DFT results

WFe2MgSr6O14 in P4/n, neutral oxygen vacancy (VO), O-rich limit
functional: r2SCAN+U
E_f: 0.47 eV

Ni2TaTe2 in Pnma
functional: r2SCAN meta-GGA
formation enthalpy: -0.39 eV atom⁻¹

Sn3Sc2Br12 in R3c
functional: r2SCAN+rVV10
density: 4.59 g/cm3
formation energy with respect to competing phases: 26 meV atom⁻¹
cohesive energy per atom: 3.49 eV atom⁻¹

Nb5P4 (110) surface in I4/m
functional: r2SCAN meta-GGA
surface energy per unit area: 1.00 J m⁻²

Pt6Ba4O19 (100) surface in I23
functional: r2SCAN meta-GGA
surface energy per unit area: 1.17 J m⁻²

CdSnO4H2 in C2/m
functional: r2SCAN meta-GGA
formation enthalpy: -1.40 eV atom⁻¹

Co2SnSb in P-6m2, (11-22) surface
functional: r2SCAN meta-GGA
remark: on (11−22), next to Co
energy barrier for H2 dissociation from the molecularly adsorbed state (r²SCAN): 0.05 eV
r2SCAN transition-state energy for H2 dissociation: -0.22 eV
r2SCAN dissociative adsorption energy of H2 (adjacent fragments): -0.23 eV

Nb3TaN4 in P-6m2
functional: r2SCAN meta-GGA
modulus of rigidity: 235 GPa
elastic modulus: 572 GPa

Tl2Sc9B16 in P-6m2
functional: r2SCAN meta-GGA
mean specific surface energy of the Wulff polyhedron: 0.90 J m⁻²
area fraction of the dominant facet family in the Wulff shape: 74 %
ECS flatness: 5.99
Wulff shape elongation: 1
E_f of a 5 nm nanoparticle: -0.665 eV atom⁻¹

eulytite (Bi4Si3O12)
functional: G₀W₀@r2SCAN (with r2SCAN's spin-orbit coupling added)
calculated Eg^dir (G0W0+SOC): 5.62 eV
calculated ΔEg (direct minus fundamental, SOC-corrected G0W0): 0.07 eV

BeMgS2 in I-42d
functional: r2SCANh
formation enthalpy: -1.41 eV atom⁻¹

AlSi2O5F in P-1
functional: HSE06 hybrid DFT
calculated direct gap Eg^dir: 8.28 eV

CuBaSeCl in P4/nmm
functional: r2SCAN meta-GGA
cell volume per atom: 24.7 Å³ per atom

HgMg38S39 in P4
functional: r2SCAN meta-GGA
cell volume per atom: 18.2 Å³ per atom

LaSiBO5 in P21/c, ion: Cu, by: interstitial, directions: 1
functional: HSE06 (on a learned potential's structures, which DFT didn't relax again where its forces were small, with any size correction from that potential's own relaxations, and in HSE06's lattice)
HSE06-calculated migration energy Em of Cu_i along the easiest route: 2.74 eV

WTiN3 in Cmcm
functional: r2SCAN meta-GGA
formation enthalpy: -0.91 eV atom⁻¹

GaInO3 in R3c
functional: the study of doping limits (r2SCAN, against HSE06's band edges)
Fermi-level limit for hole doping, measured upward from the top of the valence band: 1.07 eV
n-type doping limit below the CBM: -1.23 eV

Au2Gd4O9 (111) surface in Pbcn
functional: r2SCAN meta-GGA
surface energy per unit area: 1.20 J m⁻²

Zn2PtCa2As3 in P6_3/mmc
functional: r2SCAN meta-GGA
density: 6.19 g/cm3
formation energy with respect to competing phases: 28 meV atom⁻¹
cohesive energy per atom: 3.58 eV atom⁻¹
N(EF): 0.23 per eV per atom

Sc7Gd6BaO13F in R3
functional: r2SCAN meta-GGA
formation enthalpy: -3.03 eV atom⁻¹

NaSrScZrZn6 in R3m
functional: r2SCAN+rVV10
formation enthalpy: -0.25 eV atom⁻¹

Mo3NaSe3 in P6_3/m
functional: DD-r2SCANH with spin-orbit coupling
Eg^dir − Eg (DD-r2SCANH): 0.06 eV

ZnNa2H2Te in Pnma
functional: r2SCAN+rVV10
cell volume per atom: 20.2 Å³ per atom

LaKTe2 in R-3m
functional: HSE06 hybrid DFT
calculated band gap: 2.20 eV